Calculated properties

According to rSCAN, ordered Ta₀.₅Nb₀.₅ (Pm3̄m) has a calculated energy gap of 0.00 eV. According to HSE03, Pb₂SnTiO₆ (Fm3̄m) has a calculated lowest direct band-gap energy E_dir of 3.965 eV. At the MACE-MPA-0 (machine-learned potential) level, Hg3SeTe2 (P3m1) shows a cell volume per atom of 35.1 Å^3/atom. At the DFT-PBE level, IrPt2NiSi4 (Pm) (+3% biaxial strain in the (100) plane) shows a density of electronic states g(E) within roughly 0.2 eV on either side of the Fermi level of 0.285 states/eV per atom. According to hybrid DFT (HSE06), Ge₂SiN₄ (Imma) (+5.4% shear strain between [001] and [100]) has a calculated lowest direct band-gap energy E_dir of 3.394 eV. According to DFT (LDA), MgSnO₂ (P4mm) (remark: doubtful: it includes the strain energy of another functional's geometry) has an E_f of -2.01 eV/atom. According to DFT-PBEsol, TaNbV2O10 (Pm) has an E_f of -2.53 eV/atom. At the DFT-PBEsol level, ordered V₅Sn₁.₅Si₁.₅ (P6̄2m) shows a cell volume per atom of 14.7 Å^3/atom. At the PET-OMat-S (machine-learned potential) level, HfTi₂VO₈ (P2) shows a softest optical mode frequency at q = 0 (negative if unstable) of -398.5 cm^-1. According to PBE+D3(BJ), Ba₄Zn₂AsPBi₂ (Cm) (remark: doubtful) has a directional harmonic mean hole mass ⟨1/m_h*⟩⁻¹ of 0.232 m_0. According to DFT-PBEsol, IrCu₃ (Cmmm) has a density of 12.73 g/cm^3, an average nearest-neighbour interatomic distance of 2.475 Å, a cell length a of 2.662 Å, a lattice parameter b of 4.393 Å, a lattice parameter c of 8.541 Å and an average of the 14 shortest interatomic distances from the Ir site of 2.746 Å. According to DFT-PBE, HfZr₂Ti₂N₅ (R3̄m) (+2% uniaxial strain along [0001]) has a calculated energy gap of 0.00 eV. According to DFT-PBEsol, ZrGeO₄ (I4̄m2) has a softest optical mode frequency at q = 0 (negative if unstable) of 153.3 cm^-1, a direction-averaged optical dielectric constant of 4.422, a direction-averaged n(0) of 2.103 and a Δn (n_e − n_o) of 0.021. At the optB88-vdW level, HfNb₅N₆ (P6̄m2) (remark: doubtful: it includes the strain energy of another functional's geometry) shows an E_f of -1.40 eV/atom. At the SevenNet-l3i5 (machine-learned potential) level, V₃Si (Fm3̄m) shows an E_f of -0.39 eV/atom. In the lab, V3Si (Pm-3n) shows a formation enthalpy of -150.62 kJ/mol (298 K). At the DFT-PBEsol level, Mg₇Li (P6̄m2) (-0.5% biaxial strain in the (0001) plane) shows a cell volume per atom of 21.8 Å^3/atom. At the MACE-MPA-0 (machine-learned potential) level, PtAg₂NiSi₄ (Pm) shows an E_f of -0.14 eV/atom. At the DFT (LDA) level, Mn₂InB₂ (Cmmm) shows a density of electronic states g(E) within roughly 0.2 eV on either side of the Fermi level of 0.736 states/eV per atom. According to PET-OMAD-S (machine-learned potential), NbTa₅ (Cmmm) has a compression modulus of 171 GPa. At the PET-OMAD-S (machine-learned potential) level, CsTlBr₃ (Pm3̄m) (+3% uniaxial strain along [110]) shows a strain energy of 1.937 meV/atom and a uniaxial stress (+ tensile, − compressive) of 0.524 GPa. According to DFT-PBE, Sn₂SiGeO₈ (Immm) (+3% biaxial strain in the (001) plane) has a longest Ge bond length in the first coordination shell of 2.033 Å and a strain perpendicular to the (001) plane of -0.655 %. At the PET-OMat-S (machine-learned potential) level, Y₃Al₂InN₆ (P31m) shows a G_Hill of 45.11 GPa, a VRH Young's modulus of 120.5 GPa, a C11 of 183.1 GPa, a C12 of 87.32 GPa, a C13 of 97.70 GPa and a C33 of 168.5 GPa. At the PET-OMat-S (machine-learned potential) level, Ba₂AgSb (Fm3̄m) (+3.38% shear strain between [110] and [001]) shows a strain energy of 1.858 meV/atom and a shear stress of 0.484 GPa. At the vdW-DF-cx level, Pd₂CuSn (Pmm2) shows an E_f of -0.33 eV/atom.